Simulation summary

r²SCAN+rVV10//rev-vdW-DF2 gives the reaction RuCp2* + O* → Ru(Cp)* + cyclo[CH(O)CHCHCHCH]* on Ru(0001) precovered with 5.0 O per nm² (1.59 nm² cell) (remark: the same calculation in rev-vdW-DF2 missed its lab check on clean surfaces' barriers; a lower path, on which other bonds change too, may exist; the barrier may be too low, as DFT didn't follow the whole path; only an estimate, as no saddle converged) a transition-state energy relative to the separately adsorbed reactants of 2.05 eV.
rev-vdW-DF2 predicts that the reaction MoCp2* + O* → Mo(Cp)* + cyclo[CH(O)CHCHCHCH]* on Mo(321) (remark: this method missed its lab check; the barrier may be far too high, as the path may not begin at the reactant's lowest pose; only an estimate, as no saddle converged) has a transition-state energy relative to the separately adsorbed reactants of 2.86 eV.